First-principles data

* Tl2Y2PaSe6 [C2/m, No. 12]: r²SCAN+rVV10 distance to the convex hull 24 meV per atom, cohesive energy per atom 4.91 eV per atom, mass density 6.25 g/cm³, heat of formation with spin-orbit effects included -1.562 eV per atom
* Mg14NiGa [Amm2, No. 38]: DFT-r2SCAN mean Bader effective charge QB of Ni -3.73 e, mean Bader effective charge QB of Ga -2.79 e
* Li8Mn4O11 [P1]: r²SCAN+U splitting between the top valence band and the next same-spin band 0.07 eV
* AcNpN3 [R-3c, No. 167]: DFT-HSE06 calculated bandgap energy 1.77 eV
* C12H8AgF6N6P [P-1, No. 2]: DFT-HSE06 calculated bandgap energy 1.60 eV
* PbEu2I6 [R-3m, No. 166]: r²SCAN+rVV10 Eu atomic magnetic moment μ(Eu) 6.93 μB
* sodium persulphate (Na2S2O8) [P-1, No. 2]: DFT-r2SCAN single-crystal elastic constant C45 -11.5 GPa, single-crystal elastic constant C46 -2.1 GPa, single-crystal elastic constant C56 4.1 GPa
* NaGdCoWO6 [P21, No. 4], 155Gd Mössbauer spectrum: DFT-r2SCAN isomer shift δ at the Gd site referred to a source embedded in SmPd3 0.57 mm/s, nuclear quadrupole coupling constant of gadolinium -4.95 mm/s, principal EFG component Vzz at the Gd site -11.2 ×10²¹ V/m², ηQ(Gd) 0.25
* Ca5Ag3 [I4/mcm, No. 140]: DFT-r2SCAN mean Bader effective charge QB of Ca 1.25 e, mean Bader effective charge QB of Ag -2.05 e
* CuBSe2 [Pna21, No. 33]: DFT-r2SCAN V/N 16.9 Å³/atom
* La2Pt6SnB [R-3m, No. 166]: DFT-r2SCAN interband imaginary permittivity ε″ at 0.5 eV 46, interband imaginary permittivity ε″ at 0.75 eV 26, interband imaginary permittivity ε″ at 1 eV 29, interband imaginary permittivity ε″ at 1.25 eV 33, interband imaginary permittivity ε″ at 1.5 eV 26, interband imaginary permittivity ε″ at 2 eV 25
* BaSnOS [Pbcm, No. 57]: r²SCAN+rVV10 energy offset between the first and second valence bands 0.00 eV
* Ti3BiN [Cmcm, No. 63]: DFT-r2SCAN nearest-neighbour bond length d(Ti–N) 2.05 angstrom, nearest-neighbour bond length d(Ti–Bi) 2.92 angstrom
* Ti5NiZn4 [P4/mmm, No. 123]: DFT-r2SCAN unscreened plasma energy of the conduction electrons 4.28 eV, minimum Drude plasma frequency over polarization directions 3.19 eV, energy of the lowest plasmon mode 15.03 eV, solar absorptivity of the opaque material 43 %, visible light transmission (VLT) through a 10 nm film 26 %, energy width ΔE of the hyperbolic window 0.00 eV
* Co2Ta9Se6 [P-62m, No. 189]: DFT-r2SCAN 3d-projected electron count per Co site in the occupied bands 7.7, DOS-weighted average of E − EF over occupied Co 3d states -2.82 eV, 5d-projected electron count per Ta site in the occupied bands 4.0, DOS-weighted average of E − EF over occupied Ta 5d states -2.91 eV, 4p-projected electron count per Se site in the occupied bands 4.4, DOS-weighted average of E − EF over occupied Se 4p states -4.71 eV
* RbNF6 [R-3, No. 148]: DFT-r2SCAN nearest-neighbour bond length d(N–F) 1.56 angstrom, nearest-neighbour bond length d(Rb–F) 2.98 angstrom